Relaxed structures from a DFT study of these cases:
- a 2-atom Nb cluster on bare tetragonal W2N(001), of the β-Mo2N type
- a single Nb adatom on bare tetragonal W2N(001), of the β-Mo2N type
- a 3-atom Nb cluster on bare tetragonal W2N(001), of the β-Mo2N type
- a 4-atom Nb cluster on bare tetragonal W2N(001), of the β-Mo2N type
- a 5-atom Nb cluster on bare tetragonal W2N(001), of the β-Mo2N type
- a 6-atom Nb cluster on bare tetragonal W2N(001), of the β-Mo2N type

They can include metastable forms and reference structures, such as a clean host or a free molecule. Learned potentials proposed many of the starting structures, and made any amorphous part.

A slab (N32Nb4W64), relaxed in PBEsol with the first 48 atoms held:
100
Lattice="12.1025 0 0 0 12.1025 0 0 0 24.8" pbc="T T F"
W 3.026 0 2
W 9.077 0 2
W 0 3.026 2
W 6.051 3.026 2
W 3.026 6.051 2
W 9.077 6.051 2
W 0 9.077 2
W 6.051 9.077 2
N 4.538 1.513 2.143
N 10.59 1.513 2.143
N 1.513 4.538 2.143
N 7.564 4.538 2.143
N 4.538 7.564 2.143
N 10.59 7.564 2.143
N 1.513 10.59 2.143
N 7.564 10.59 2.143
W 0 0 2.286
W 6.051 0 2.286
W 3.026 3.026 2.286
W 9.077 3.026 2.286
W 0 6.051 2.286
W 6.051 6.051 2.286
W 3.026 9.077 2.286
W 9.077 9.077 2.286
W 1.513 1.513 3.96
W 7.564 1.513 3.96
W 4.538 4.538 3.96
W 10.59 4.538 3.96
W 1.513 7.564 3.96
W 7.564 7.564 3.96
W 4.538 10.59 3.96
W 10.59 10.59 3.96
N 3.026 0 4.103
N 9.077 0 4.103
N 0 3.026 4.103
N 6.051 3.026 4.103
N 3.026 6.051 4.103
N 9.077 6.051 4.103
N 0 9.077 4.103
N 6.051 9.077 4.103
W 4.538 1.513 4.246
W 10.59 1.513 4.246
W 1.513 4.538 4.246
W 7.564 4.538 4.246
W 4.538 7.564 4.246
W 10.59 7.564 4.246
W 1.513 10.59 4.246
W 7.564 10.59 4.246
W 0.045 6.006 5.922
W 9.032 9.122 5.922
W 0.002 0.012 6.128
W 6.028 0.024 6.101
N 1.514 1.517 6.055
N 7.563 1.509 6.055
W 3.049 3.002 6.101
W 9.075 3.014 6.128
N 4.534 4.537 6.055
N 10.595 4.545 6.094
W 6.04 6.05 6.129
N 1.507 7.559 6.094
N 7.57 7.569 6.094
W 3.038 9.078 6.128
N 4.543 10.591 6.055
N 10.584 10.584 6.094
W 3.052 0.027 6.324
W 9.121 0.023 6.327
W 6.024 2.999 6.324
W 12.058 3.002 6.327
W 8.971 5.945 6.293
W 3.049 6.096 6.327
W 6.028 9.033 6.327
W 0.106 9.183 6.293
N 0.038 6.013 7.944
W 10.59 7.564 7.909
N 9.038 9.115 7.944
W 4.538 1.513 7.985
W 7.562 1.472 8.05
W 10.59 1.513 8.002
W 1.515 1.554 8.05
W 1.545 4.506 7.985
W 4.498 4.537 8.05
W 4.538 7.564 8.002
W 4.579 10.592 8.05
W 7.532 10.622 7.984
W 7.602 4.577 8.061
W 1.474 10.552 8.061
W 10.467 4.536 8.165
W 7.562 7.441 8.164
W 1.515 7.687 8.165
W 10.712 10.592 8.165
N 6.022 0.029 8.331
N 0.039 0.071 8.325
N 3.055 2.997 8.332
N 9.037 2.955 8.325
N 5.981 6.012 8.326
N 3.096 9.116 8.326
Nb 9.427 6.402 9.942
Nb 11.754 8.728 9.942
Nb 12.082 6.069 9.97
Nb 9.099 9.061 9.97

A slab (N32Nb4W64), relaxed in PBEsol with the first 48 atoms held:
100
Lattice="12.1025 0 0 0 12.1025 0 0 0 24.8" pbc="T T F"
W 3.026 0 2
W 9.077 0 2
W 0 3.026 2
W 6.051 3.026 2
W 3.026 6.051 2
W 9.077 6.051 2
W 0 9.077 2
W 6.051 9.077 2
N 4.538 1.513 2.143
N 10.59 1.513 2.143
N 1.513 4.538 2.143
N 7.564 4.538 2.143
N 4.538 7.564 2.143
N 10.59 7.564 2.143
N 1.513 10.59 2.143
N 7.564 10.59 2.143
W 0 0 2.286
W 6.051 0 2.286
W 3.026 3.026 2.286
W 9.077 3.026 2.286
W 0 6.051 2.286
W 6.051 6.051 2.286
W 3.026 9.077 2.286
W 9.077 9.077 2.286
W 1.513 1.513 3.96
W 7.564 1.513 3.96
W 4.538 4.538 3.96
W 10.59 4.538 3.96
W 1.513 7.564 3.96
W 7.564 7.564 3.96
W 4.538 10.59 3.96
W 10.59 10.59 3.96
N 3.026 0 4.103
N 9.077 0 4.103
N 0 3.026 4.103
N 6.051 3.026 4.103
N 3.026 6.051 4.103
N 9.077 6.051 4.103
N 0 9.077 4.103
N 6.051 9.077 4.103
W 4.538 1.513 4.246
W 10.59 1.513 4.246
W 1.513 4.538 4.246
W 7.564 4.538 4.246
W 4.538 7.564 4.246
W 10.59 7.564 4.246
W 1.513 10.59 4.246
W 7.564 10.59 4.246
W 3.046 2.994 5.968
W 12.072 6.071 5.968
W 0.018 0.005 6.139
N 1.526 1.512 6.076
N 7.564 1.516 6.069
W 9.082 3.044 6.139
N 4.528 4.532 6.081
N 10.589 4.553 6.076
N 1.507 7.554 6.08
N 7.556 7.562 6.071
W 9.066 9.081 6.123
N 4.536 10.582 6.071
N 10.592 10.589 6.069
W 6.055 12.092 6.123
W 6.041 6.049 6.155
W 3.023 9.067 6.155
W 6.058 3.046 6.324
W 12.047 2.97 6.296
W 9.067 6.04 6.33
W 3.111 6.136 6.302
W 0.02 9.084 6.324
W 6.063 9.089 6.336
W 3.015 12.093 6.33
W 9.036 12.062 6.312
W 4.553 1.515 7.978
W 10.59 1.512 8.009
N 3.09 2.983 8.012
W 7.558 4.537 7.987
W 1.529 4.555 7.951
N 12.06 6.116 8.012
W 4.544 7.57 8.003
W 10.592 7.579 7.977
W 1.511 10.583 7.988
W 7.571 10.597 7.982
W 7.525 1.495 8.061
W 4.603 4.638 8.116
W 1.613 7.628 8.115
W 7.604 7.555 8.065
W 4.529 10.629 8.066
W 10.572 10.55 8.061
W 1.391 1.532 8.158
W 10.61 4.416 8.158
N 8.998 3.008 8.324
N 9.051 9.093 8.34
N 12.085 12.023 8.325
N 6.067 12.076 8.341
N 6.092 6.1 8.395
N 3.075 9.118 8.396
Nb 2.535 3.36 10.027
Nb 0.335 5.561 10.027
Nb 11.777 2.7 10.181
Nb 0.745 3.77 11.827

A slab (N32Nb4W64), relaxed in PBEsol with the first 48 atoms held:
100
Lattice="12.1025 0 0 0 12.1025 0 0 0 24.8" pbc="T T F"
W 3.026 0 2
W 9.077 0 2
W 0 3.026 2
W 6.051 3.026 2
W 3.026 6.051 2
W 9.077 6.051 2
W 0 9.077 2
W 6.051 9.077 2
N 4.538 1.513 2.143
N 10.59 1.513 2.143
N 1.513 4.538 2.143
N 7.564 4.538 2.143
N 4.538 7.564 2.143
N 10.59 7.564 2.143
N 1.513 10.59 2.143
N 7.564 10.59 2.143
W 0 0 2.286
W 6.051 0 2.286
W 3.026 3.026 2.286
W 9.077 3.026 2.286
W 0 6.051 2.286
W 6.051 6.051 2.286
W 3.026 9.077 2.286
W 9.077 9.077 2.286
W 1.513 1.513 3.96
W 7.564 1.513 3.96
W 4.538 4.538 3.96
W 10.59 4.538 3.96
W 1.513 7.564 3.96
W 7.564 7.564 3.96
W 4.538 10.59 3.96
W 10.59 10.59 3.96
N 3.026 0 4.103
N 9.077 0 4.103
N 0 3.026 4.103
N 6.051 3.026 4.103
N 3.026 6.051 4.103
N 9.077 6.051 4.103
N 0 9.077 4.103
N 6.051 9.077 4.103
W 4.538 1.513 4.246
W 10.59 1.513 4.246
W 1.513 4.538 4.246
W 7.564 4.538 4.246
W 4.538 7.564 4.246
W 10.59 7.564 4.246
W 1.513 10.59 4.246
W 7.564 10.59 4.246
W 3.091 2.97 5.973
N 10.568 4.509 6.044
W 0.001 6.061 6.002
N 1.538 1.51 6.061
N 7.569 1.508 6.08
N 4.544 4.53 6.061
W 6.005 6.066 6.108
N 1.49 7.564 6.084
N 7.556 7.57 6.054
W 3.019 9.073 6.13
W 9.031 9.116 6.102
N 4.532 10.581 6.055
N 10.595 10.608 6.054
W 0.029 12.101 6.132
W 6.054 12.093 6.107
W 6.05 2.986 6.33
W 9.102 3.005 6.274
W 12.04 2.975 6.289
W 9.081 6.049 6.3
W 3.095 6.13 6.299
W 0.039 9.122 6.312
W 6.054 9.089 6.316
W 3.018 12.091 6.324
W 9.046 12.066 6.319
W 10.516 7.679 7.938
W 4.535 1.498 7.957
W 1.644 4.403 7.974
W 7.573 4.571 7.993
N 12.013 6.329 8.024
W 4.518 7.536 8.041
W 7.591 7.562 8.043
W 10.601 10.546 8.043
W 1.506 10.579 7.993
W 7.514 10.57 7.964
W 7.54 1.432 8.131
W 1.344 1.467 8.101
W 10.505 1.48 8.103
N 3.105 2.938 8.072
W 10.692 4.618 8.138
W 4.572 4.669 8.104
W 4.537 10.598 8.051
W 1.693 7.576 8.168
N 6.094 6.105 8.322
N 3.074 9.142 8.345
N 8.995 9.145 8.344
N 12.067 12.026 8.343
N 6.035 12.071 8.333
N 9.009 1.541 9.441
Nb 9.101 3.461 9.769
Nb 0.208 3.454 9.88
Nb 2.558 5.637 9.977
Nb 0.112 6.08 10.024

A slab (N32Nb4W64, net moment 0.5 μB), relaxed in r2SCAN+rVV10 with the first 48 atoms held:
100
Lattice="12.1025 0 0 0 12.1025 0 0 0 24.8" pbc="T T F"
W 3.026 0 2
W 9.077 0 2
W 0 3.026 2
W 6.051 3.026 2
W 3.026 6.051 2
W 9.077 6.051 2
W 0 9.077 2
W 6.051 9.077 2
N 4.538 1.513 2.143
N 10.59 1.513 2.143
N 1.513 4.538 2.143
N 7.564 4.538 2.143
N 4.538 7.564 2.143
N 10.59 7.564 2.143
N 1.513 10.59 2.143
N 7.564 10.59 2.143
W 0 0 2.286
W 6.051 0 2.286
W 3.026 3.026 2.286
W 9.077 3.026 2.286
W 0 6.051 2.286
W 6.051 6.051 2.286
W 3.026 9.077 2.286
W 9.077 9.077 2.286
W 1.513 1.513 3.96
W 7.564 1.513 3.96
W 4.538 4.538 3.96
W 10.59 4.538 3.96
W 1.513 7.564 3.96
W 7.564 7.564 3.96
W 4.538 10.59 3.96
W 10.59 10.59 3.96
N 3.026 0 4.103
N 9.077 0 4.103
N 0 3.026 4.103
N 6.051 3.026 4.103
N 3.026 6.051 4.103
N 9.077 6.051 4.103
N 0 9.077 4.103
N 6.051 9.077 4.103
W 4.538 1.513 4.246
W 10.59 1.513 4.246
W 1.513 4.538 4.246
W 7.564 4.538 4.246
W 4.538 7.564 4.246
W 10.59 7.564 4.246
W 1.513 10.59 4.246
W 7.564 10.59 4.246
W 3.069 2.981 5.904
W 12.059 6.096 5.903
N 1.524 1.521 6.098
N 7.561 1.512 6.06
W 9.068 3.031 6.135
N 4.528 4.527 6.098
N 10.598 4.55 6.098
W 6.062 6.046 6.133
N 1.5 7.554 6.098
N 7.566 7.564 6.059
W 3.021 9.089 6.13
W 9.051 9.103 6.093
N 4.538 10.591 6.058
N 10.588 10.588 6.059
W 0.005 12.093 6.133
W 6.077 12.078 6.093
W 11.995 2.918 6.313
W 6.089 3.075 6.347
W 9.041 6.005 6.347
W 3.137 6.163 6.316
W 0.048 9.114 6.346
W 6.082 9.108 6.34
W 2.981 12.068 6.347
W 9.047 12.073 6.343
N 3.063 2.989 7.939
W 1.511 4.537 7.925
N 12.063 6.086 7.938
W 4.572 1.478 7.998
W 7.565 4.539 8.013
W 10.554 7.597 7.998
W 1.514 10.591 8.012
W 7.565 10.59 7.99
W 7.529 1.515 8.061
W 10.63 1.552 8.08
W 4.498 7.525 8.082
W 7.598 7.567 8.06
W 10.593 10.549 8.061
W 4.542 10.627 8.06
W 1.39 1.508 8.176
W 10.586 4.412 8.174
W 4.544 4.662 8.176
W 1.632 7.571 8.177
N 9.044 9.109 8.343
N 6.085 12.072 8.344
N 9.001 2.987 8.368
N 6.13 6.09 8.363
N 3.064 9.156 8.357
N 12.064 12.026 8.363
Nb 3.011 3.037 9.992
Nb 0.348 3.371 9.982
Nb 2.692 5.721 9.979
Nb 0.03 6.058 9.991

A slab (N32Nb4W64, net moment 1.9 μB), relaxed in RPBE with the first 48 atoms held:
100
Lattice="12.1025 0 0 0 12.1025 0 0 0 24.8" pbc="T T F"
W 3.026 0 2
W 9.077 0 2
W 0 3.026 2
W 6.051 3.026 2
W 3.026 6.051 2
W 9.077 6.051 2
W 0 9.077 2
W 6.051 9.077 2
N 4.538 1.513 2.143
N 10.59 1.513 2.143
N 1.513 4.538 2.143
N 7.564 4.538 2.143
N 4.538 7.564 2.143
N 10.59 7.564 2.143
N 1.513 10.59 2.143
N 7.564 10.59 2.143
W 0 0 2.286
W 6.051 0 2.286
W 3.026 3.026 2.286
W 9.077 3.026 2.286
W 0 6.051 2.286
W 6.051 6.051 2.286
W 3.026 9.077 2.286
W 9.077 9.077 2.286
W 1.513 1.513 3.96
W 7.564 1.513 3.96
W 4.538 4.538 3.96
W 10.59 4.538 3.96
W 1.513 7.564 3.96
W 7.564 7.564 3.96
W 4.538 10.59 3.96
W 10.59 10.59 3.96
N 3.026 0 4.103
N 9.077 0 4.103
N 0 3.026 4.103
N 6.051 3.026 4.103
N 3.026 6.051 4.103
N 9.077 6.051 4.103
N 0 9.077 4.103
N 6.051 9.077 4.103
W 4.538 1.513 4.246
W 10.59 1.513 4.246
W 1.513 4.538 4.246
W 7.564 4.538 4.246
W 4.538 7.564 4.246
W 10.59 7.564 4.246
W 1.513 10.59 4.246
W 7.564 10.59 4.246
W 3.063 2.987 6.001
W 12.065 6.089 6.001
N 7.562 1.518 6.122
N 7.567 7.559 6.122
N 4.533 10.592 6.122
N 10.595 10.587 6.122
N 1.524 1.519 6.158
W 9.074 3.032 6.225
N 4.533 4.528 6.158
N 10.595 4.549 6.158
W 6.054 6.045 6.224
N 1.502 7.558 6.158
W 3.02 9.08 6.224
W 9.073 9.08 6.17
W 0.006 12.099 6.223
W 6.055 12.099 6.17
W 12.017 2.94 6.375
W 6.074 3.059 6.421
W 9.054 6.018 6.421
W 3.111 6.137 6.375
W 0.033 9.099 6.421
W 6.076 9.101 6.404
W 2.992 12.08 6.421
W 9.052 12.078 6.404
W 1.513 4.538 8.039
W 4.577 1.474 8.095
N 3.069 2.983 8.073
W 7.564 4.539 8.112
N 12.059 6.094 8.073
W 10.551 7.603 8.094
W 1.513 10.59 8.111
W 7.564 10.59 8.089
W 7.545 1.5 8.156
W 10.63 1.553 8.168
W 4.498 7.524 8.167
W 7.583 7.577 8.156
W 4.551 10.61 8.156
W 10.577 10.57 8.156
W 1.382 1.518 8.271
W 10.597 4.407 8.271
W 4.532 4.67 8.27
W 1.643 7.559 8.271
N 9.006 2.984 8.512
N 6.122 6.093 8.512
N 3.067 9.148 8.511
N 9.042 9.111 8.504
N 12.061 12.032 8.51
N 6.086 12.068 8.504
Nb 3.001 3.041 10.163
Nb 0.393 3.418 10.228
Nb 2.633 5.659 10.229
Nb 0.026 6.036 10.163

A slab (N32Nb4W64, net moment 1.1 μB), relaxed in r2SCAN+rVV10 with the first 48 atoms held:
100
Lattice="12.1025 0 0 0 12.1025 0 0 0 24.8" pbc="T T F"
W 3.026 0 2
W 9.077 0 2
W 0 3.026 2
W 6.051 3.026 2
W 3.026 6.051 2
W 9.077 6.051 2
W 0 9.077 2
W 6.051 9.077 2
N 4.538 1.513 2.143
N 10.59 1.513 2.143
N 1.513 4.538 2.143
N 7.564 4.538 2.143
N 4.538 7.564 2.143
N 10.59 7.564 2.143
N 1.513 10.59 2.143
N 7.564 10.59 2.143
W 0 0 2.286
W 6.051 0 2.286
W 3.026 3.026 2.286
W 9.077 3.026 2.286
W 0 6.051 2.286
W 6.051 6.051 2.286
W 3.026 9.077 2.286
W 9.077 9.077 2.286
W 1.513 1.513 3.96
W 7.564 1.513 3.96
W 4.538 4.538 3.96
W 10.59 4.538 3.96
W 1.513 7.564 3.96
W 7.564 7.564 3.96
W 4.538 10.59 3.96
W 10.59 10.59 3.96
N 3.026 0 4.103
N 9.077 0 4.103
N 0 3.026 4.103
N 6.051 3.026 4.103
N 3.026 6.051 4.103
N 9.077 6.051 4.103
N 0 9.077 4.103
N 6.051 9.077 4.103
W 4.538 1.513 4.246
W 10.59 1.513 4.246
W 1.513 4.538 4.246
W 7.564 4.538 4.246
W 4.538 7.564 4.246
W 10.59 7.564 4.246
W 1.513 10.59 4.246
W 7.564 10.59 4.246
W 3.047 2.992 5.94
W 12.069 6.073 5.939
W 0.019 0.011 6.144
N 1.53 1.515 6.082
N 7.566 1.517 6.073
W 9.088 3.044 6.144
N 4.52 4.524 6.092
N 10.592 4.555 6.082
N 1.498 7.546 6.092
N 7.552 7.56 6.075
W 9.063 9.086 6.122
N 4.534 10.578 6.075
N 10.594 10.591 6.073
W 6.06 12.089 6.122
W 6.04 6.048 6.161
W 3.022 9.066 6.161
W 6.06 3.05 6.344
W 12.037 2.96 6.316
W 9.064 6.041 6.346
W 3.119 6.144 6.326
W 0.025 9.086 6.344
W 3.016 12.089 6.346
W 9.033 12.059 6.332
W 6.071 9.096 6.355
W 4.558 1.515 7.983
W 10.597 1.52 8.029
N 3.09 2.976 7.983
W 7.557 4.538 7.992
W 1.526 4.552 7.963
N 12.053 6.116 7.982
W 4.545 7.571 8.01
W 10.592 7.584 7.982
W 1.512 10.582 7.992
W 7.571 10.597 7.994
W 7.525 1.496 8.073
W 4.608 4.655 8.144
W 1.629 7.634 8.144
W 7.612 7.553 8.077
W 4.528 10.637 8.077
W 10.573 10.551 8.073
W 1.386 1.532 8.172
W 10.609 4.411 8.171
N 8.99 3.008 8.353
N 6.101 6.112 8.431
N 3.086 9.127 8.431
N 9.049 9.097 8.359
N 12.085 12.015 8.353
N 6.072 12.075 8.359
Nb 2.566 3.366 10.021
Nb 0.338 5.592 10.021
Nb 11.785 2.708 10.239
Nb 0.744 3.771 11.873

A slab (N32Nb4W64), relaxed in RPBE with the first 48 atoms held:
100
Lattice="12.1025 0 0 0 12.1025 0 0 0 24.8" pbc="T T F"
W 3.026 0 2
W 9.077 0 2
W 0 3.026 2
W 6.051 3.026 2
W 3.026 6.051 2
W 9.077 6.051 2
W 0 9.077 2
W 6.051 9.077 2
N 4.538 1.513 2.143
N 10.59 1.513 2.143
N 1.513 4.538 2.143
N 7.564 4.538 2.143
N 4.538 7.564 2.143
N 10.59 7.564 2.143
N 1.513 10.59 2.143
N 7.564 10.59 2.143
W 0 0 2.286
W 6.051 0 2.286
W 3.026 3.026 2.286
W 9.077 3.026 2.286
W 0 6.051 2.286
W 6.051 6.051 2.286
W 3.026 9.077 2.286
W 9.077 9.077 2.286
W 1.513 1.513 3.96
W 7.564 1.513 3.96
W 4.538 4.538 3.96
W 10.59 4.538 3.96
W 1.513 7.564 3.96
W 7.564 7.564 3.96
W 4.538 10.59 3.96
W 10.59 10.59 3.96
N 3.026 0 4.103
N 9.077 0 4.103
N 0 3.026 4.103
N 6.051 3.026 4.103
N 3.026 6.051 4.103
N 9.077 6.051 4.103
N 0 9.077 4.103
N 6.051 9.077 4.103
W 4.538 1.513 4.246
W 10.59 1.513 4.246
W 1.513 4.538 4.246
W 7.564 4.538 4.246
W 4.538 7.564 4.246
W 10.59 7.564 4.246
W 1.513 10.59 4.246
W 7.564 10.59 4.246
W 3.046 2.998 6.034
W 12.076 6.071 6.034
N 1.527 1.512 6.136
N 7.565 1.517 6.134
N 4.53 4.532 6.143
N 10.589 4.553 6.136
N 1.507 7.556 6.143
N 7.557 7.561 6.135
N 4.536 10.583 6.135
N 10.594 10.591 6.134
W 0.015 0.009 6.226
W 9.086 3.041 6.227
W 6.045 6.047 6.228
W 3.022 9.07 6.228
W 9.07 9.076 6.196
W 6.05 12.096 6.196
W 6.06 3.044 6.412
W 12.049 2.972 6.378
W 9.064 6.039 6.418
W 3.108 6.133 6.388
W 0.019 9.086 6.412
W 6.062 9.088 6.425
W 3.013 12.089 6.418
W 9.039 12.064 6.396
W 4.558 1.512 8.091
W 10.598 1.52 8.135
N 3.086 2.978 8.116
W 7.558 4.54 8.103
W 1.53 4.556 8.088
N 12.055 6.112 8.116
W 4.54 7.565 8.115
W 10.59 7.584 8.09
W 1.514 10.584 8.103
W 7.571 10.597 8.095
W 7.528 1.488 8.167
W 4.601 4.637 8.229
W 1.612 7.627 8.228
W 7.6 7.555 8.172
W 4.529 10.626 8.173
W 10.564 10.553 8.166
W 1.388 1.532 8.267
W 10.609 4.413 8.267
N 8.992 3.004 8.484
N 9.045 9.094 8.503
N 12.082 12.017 8.484
N 6.068 12.07 8.504
N 6.09 6.101 8.556
N 3.076 9.116 8.556
Nb 2.568 3.365 10.182
Nb 0.339 5.591 10.182
Nb 11.78 2.703 10.397
Nb 0.761 3.784 12.054

A slab (N32Nb5W64), relaxed in PBEsol with the first 48 atoms held:
101
Lattice="12.1025 0 0 0 12.1025 0 0 0 24.8" pbc="T T F"
W 3.026 0 2
W 9.077 0 2
W 0 3.026 2
W 6.051 3.026 2
W 3.026 6.051 2
W 9.077 6.051 2
W 0 9.077 2
W 6.051 9.077 2
N 4.538 1.513 2.143
N 10.59 1.513 2.143
N 1.513 4.538 2.143
N 7.564 4.538 2.143
N 4.538 7.564 2.143
N 10.59 7.564 2.143
N 1.513 10.59 2.143
N 7.564 10.59 2.143
W 0 0 2.286
W 6.051 0 2.286
W 3.026 3.026 2.286
W 9.077 3.026 2.286
W 0 6.051 2.286
W 6.051 6.051 2.286
W 3.026 9.077 2.286
W 9.077 9.077 2.286
W 1.513 1.513 3.96
W 7.564 1.513 3.96
W 4.538 4.538 3.96
W 10.59 4.538 3.96
W 1.513 7.564 3.96
W 7.564 7.564 3.96
W 4.538 10.59 3.96
W 10.59 10.59 3.96
N 3.026 0 4.103
N 9.077 0 4.103
N 0 3.026 4.103
N 6.051 3.026 4.103
N 3.026 6.051 4.103
N 9.077 6.051 4.103
N 0 9.077 4.103
N 6.051 9.077 4.103
W 4.538 1.513 4.246
W 10.59 1.513 4.246
W 1.513 4.538 4.246
W 7.564 4.538 4.246
W 4.538 7.564 4.246
W 10.59 7.564 4.246
W 1.513 10.59 4.246
W 7.564 10.59 4.246
W 12.066 0.05 5.924
W 3.067 9.03 5.93
N 7.57 1.514 6.049
N 4.541 4.541 6.05
N 1.506 1.513 6.107
W 3.045 3.042 6.093
W 9.048 3.094 6.092
N 10.592 4.537 6.052
W 6.069 6.032 6.094
W 12.068 6.04 6.091
N 1.516 7.571 6.085
N 7.559 7.562 6.053
N 4.538 10.576 6.078
N 10.589 10.586 6.08
W 6.065 12.078 6.128
W 9.068 9.074 6.153
W 3.131 0.082 6.292
W 6.084 3.06 6.303
W 9.037 6.034 6.322
W 2.999 6.056 6.315
W 11.993 8.96 6.279
W 6.074 9.111 6.323
W 9.004 12.004 6.299
W 0.014 3.032 6.368
W 1.468 10.611 7.934
N 11.929 11.996 7.94
W 4.575 1.475 8.048
W 7.573 1.505 8.038
W 10.535 1.507 8.02
W 7.532 4.534 7.985
W 4.558 4.61 8.042
W 4.551 7.534 7.986
W 7.524 7.538 8.044
N 3.076 9.06 7.953
W 7.57 10.588 8.007
W 10.578 4.453 8.102
W 1.479 4.563 8.062
W 10.622 7.579 8.056
W 10.544 10.395 8.148
W 4.537 10.714 8.134
W 1.774 1.667 8.182
N 12.051 6.038 8.246
W 1.405 7.586 8.172
N 3.172 3.122 8.271
N 8.983 3.057 8.276
N 6.068 6.047 8.346
N 6.132 0.006 8.35
N 8.961 8.994 8.373
Nb 0.009 2.849 9.685
Nb 0.048 0.095 9.945
Nb 2.672 11.856 9.871
Nb 2.934 9.057 9.973
Nb 0.372 9.441 9.981

A slab (N32Nb5W64), relaxed in PBEsol with the first 48 atoms held:
101
Lattice="12.1025 0 0 0 12.1025 0 0 0 24.8" pbc="T T F"
W 3.026 0 2
W 9.077 0 2
W 0 3.026 2
W 6.051 3.026 2
W 3.026 6.051 2
W 9.077 6.051 2
W 0 9.077 2
W 6.051 9.077 2
N 4.538 1.513 2.143
N 10.59 1.513 2.143
N 1.513 4.538 2.143
N 7.564 4.538 2.143
N 4.538 7.564 2.143
N 10.59 7.564 2.143
N 1.513 10.59 2.143
N 7.564 10.59 2.143
W 0 0 2.286
W 6.051 0 2.286
W 3.026 3.026 2.286
W 9.077 3.026 2.286
W 0 6.051 2.286
W 6.051 6.051 2.286
W 3.026 9.077 2.286
W 9.077 9.077 2.286
W 1.513 1.513 3.96
W 7.564 1.513 3.96
W 4.538 4.538 3.96
W 10.59 4.538 3.96
W 1.513 7.564 3.96
W 7.564 7.564 3.96
W 4.538 10.59 3.96
W 10.59 10.59 3.96
N 3.026 0 4.103
N 9.077 0 4.103
N 0 3.026 4.103
N 6.051 3.026 4.103
N 3.026 6.051 4.103
N 9.077 6.051 4.103
N 0 9.077 4.103
N 6.051 9.077 4.103
W 4.538 1.513 4.246
W 10.59 1.513 4.246
W 1.513 4.538 4.246
W 7.564 4.538 4.246
W 4.538 7.564 4.246
W 10.59 7.564 4.246
W 1.513 10.59 4.246
W 7.564 10.59 4.246
W 3.071 2.989 5.915
W 12.058 6.089 5.926
N 4.54 10.595 6.049
N 1.51 1.513 6.086
N 7.565 1.514 6.054
W 9.069 2.991 6.074
N 4.536 4.532 6.115
N 10.597 4.539 6.087
W 6.071 6.072 6.1
N 1.499 7.561 6.079
N 7.57 7.565 6.051
W 3.002 9.088 6.122
W 9.066 9.09 6.086
N 10.59 10.584 6.054
W 6.117 12.075 6.092
W 12.097 12.095 6.155
W 11.986 2.915 6.283
W 9.085 6.029 6.317
W 3.109 6.153 6.297
W 0.032 9.096 6.323
W 6.085 9.108 6.305
W 2.926 12.03 6.299
W 9.058 12.063 6.325
W 6.056 3.041 6.367
N 2.906 2.84 7.935
W 1.545 4.484 7.938
N 12.085 6.107 7.95
W 4.523 1.467 8.013
W 7.638 7.587 8.041
W 10.56 7.579 7.987
W 10.565 10.548 8.044
W 1.514 10.594 8.005
W 4.529 10.603 8.038
W 7.561 10.557 7.981
W 7.461 1.496 8.101
W 10.598 1.552 8.051
W 7.596 4.489 8.059
W 1.636 7.555 8.136
W 4.494 7.609 8.05
W 1.31 1.452 8.155
N 9.063 2.975 8.222
W 10.623 4.44 8.185
W 4.719 4.821 8.187
N 6.161 6.21 8.284
N 9.072 9.097 8.345
N 3.029 9.158 8.348
N 6.079 12.007 8.278
N 12.011 11.981 8.378
Nb 5.855 3.04 9.697
Nb 3.13 3.076 9.941
Nb 2.79 5.697 9.861
Nb 0.348 3.397 9.974
Nb 12.064 5.954 9.971

A slab (N32Nb5W64), relaxed in PBEsol with the first 48 atoms held:
101
Lattice="12.1025 0 0 0 12.1025 0 0 0 24.8" pbc="T T F"
W 3.026 0 2
W 9.077 0 2
W 0 3.026 2
W 6.051 3.026 2
W 3.026 6.051 2
W 9.077 6.051 2
W 0 9.077 2
W 6.051 9.077 2
N 4.538 1.513 2.143
N 10.59 1.513 2.143
N 1.513 4.538 2.143
N 7.564 4.538 2.143
N 4.538 7.564 2.143
N 10.59 7.564 2.143
N 1.513 10.59 2.143
N 7.564 10.59 2.143
W 0 0 2.286
W 6.051 0 2.286
W 3.026 3.026 2.286
W 9.077 3.026 2.286
W 0 6.051 2.286
W 6.051 6.051 2.286
W 3.026 9.077 2.286
W 9.077 9.077 2.286
W 1.513 1.513 3.96
W 7.564 1.513 3.96
W 4.538 4.538 3.96
W 10.59 4.538 3.96
W 1.513 7.564 3.96
W 7.564 7.564 3.96
W 4.538 10.59 3.96
W 10.59 10.59 3.96
N 3.026 0 4.103
N 9.077 0 4.103
N 0 3.026 4.103
N 6.051 3.026 4.103
N 3.026 6.051 4.103
N 9.077 6.051 4.103
N 0 9.077 4.103
N 6.051 9.077 4.103
W 4.538 1.513 4.246
W 10.59 1.513 4.246
W 1.513 4.538 4.246
W 7.564 4.538 4.246
W 4.538 7.564 4.246
W 10.59 7.564 4.246
W 1.513 10.59 4.246
W 7.564 10.59 4.246
W 3.058 2.993 5.926
W 12.07 6.084 5.926
N 1.513 1.53 6.084
N 7.566 1.514 6.05
W 9.073 3.041 6.126
N 4.522 4.538 6.084
N 10.607 4.538 6.084
W 6.055 6.036 6.126
N 1.513 7.547 6.084
N 7.563 7.563 6.05
W 3.011 9.08 6.126
W 9.056 9.097 6.084
N 4.537 10.588 6.05
N 10.591 10.591 6.05
W 0.015 12.099 6.126
W 6.072 12.082 6.085
W 12.008 2.931 6.334
W 6.079 3.055 6.311
W 9.049 6.022 6.311
W 3.12 6.146 6.334
W 0.03 9.105 6.311
W 6.078 9.104 6.32
W 2.996 12.075 6.311
W 9.05 12.076 6.32
N 3.031 3.02 7.936
N 12.097 6.056 7.935
W 4.547 1.504 8.004
W 7.513 1.516 8.044
W 7.564 4.538 7.997
W 7.615 7.561 8.044
W 10.581 7.573 8.004
W 10.593 10.539 8.044
W 1.513 10.59 7.997
W 4.536 10.64 8.044
W 7.564 10.59 7.982
W 10.583 1.506 8.059
W 1.513 4.538 8.137
W 4.545 7.571 8.059
W 1.435 1.462 8.155
W 10.539 4.461 8.154
W 4.589 4.616 8.155
W 1.59 7.615 8.154
N 8.985 2.987 8.325
N 6.143 6.09 8.325
N 9.058 9.096 8.308
N 3.065 9.169 8.325
N 12.064 12.011 8.325
N 6.071 12.083 8.309
Nb 12.097 3.02 9.855
Nb 3.031 6.057 9.855
Nb 3.101 2.95 9.976
Nb 12.027 6.127 9.976
Nb 1.513 4.539 11.145
